First-principles data

Calculations on CsTl2CdF5 (Immm) with r²SCAN yield a mean net atomic charge of Cs from Bader analysis of 0.91 e, a mean net atomic charge of Tl from Bader analysis of 0.85 e, a mean net atomic charge of Cd from Bader analysis of 1.47 e and a mean net atomic charge of F from Bader analysis of -0.82 e.
With r²SCAN, we obtain for Ca6Cu2Sn (Immm) a DOS at EF of 0.50 per eV per atom.
With r2SCAN+U, we obtain for BiIn2CrO6 (R3) a mean combined spin moment of each Cr atom and the polarization it induces of 3 Bohr magnetons.
With r²SCAN, we obtain for Ca6Au3N (P2_1/c) a Drude plasma frequency of 1.47 eV, a √⟨v_F²⟩ of 2.41 ×10⁵ m/s, a product of resistivity and mean free path of 59.1 ×10⁻¹⁶ Ω m², a minimum unscreened plasma frequency of 1.37 eV, a maximum Drude plasma frequency of 1.55 eV and a ρ × λ (best axis) of 53.7 ×10⁻¹⁶ Ω m².
With r2SCAN+U, we obtain for SrCoPaO5 (C2/c) an energy separation to the next valence band of the same spin of 0.00 eV.
With r²SCAN, we obtain for Ca3AgIn2 (Cmmm) a CIELAB lightness of 78, a CIELAB a* (+ red, − green) of 5, a CIE 1976 b* coordinate of 1 and a CIELAB chroma C* of 5.
Calculations on BaGaPO (P3m1) with r²SCAN yield a mean net atomic charge of Ba from Bader analysis of 1.51 e, a mean net atomic charge of Ga from Bader analysis of 1.09 e, a mean net atomic charge of P from Bader analysis of -1.21 e and a mean net atomic charge of O from Bader analysis of -1.39 e.
With r2SCAN+U, we obtain for BaCaCo2Fe2O7 (P1) a C24 of 1.0 GPa, a C25 of -0.6 GPa, a C26 of 1.5 GPa, a C34 of 0.2 GPa, a C35 of -0.1 GPa and a C36 of 1.2 GPa.
Calculations on Rb3La2YSe6 (C2/m) with r2SCAN+rVV10 yield a V/N of 32.5 Å³ per atom.
Calculations on W2AlSi3 (P4mm) with r²SCAN yield a N(EF) including spin-orbit coupling of 0.32 per eV per atom and a cohesive energy with SOC of 5.71 eV/atom.
With HSE, we obtain for ordered Li2Mg0.5Cd0.5Sn (P-4m2) a theoretical electronic band gap Eg with SOC included of 0.00 eV.
With r²SCAN, we obtain for Ti2Co (Cmcm) an interband imaginary permittivity ε″ at 0.5 eV of 56, an interband imaginary permittivity ε″ at 0.75 eV of 49, an interband imaginary permittivity ε″ at 1 eV of 46, an interband imaginary permittivity ε″ at 1.25 eV of 41, an interband imaginary permittivity ε″ at 1.5 eV of 35 and an interband imaginary permittivity ε″ at 2 eV of 25.